When Si2OF6 in #148 is calculated with DFT-r2SCAN, the bulk modulus is 8 GPa.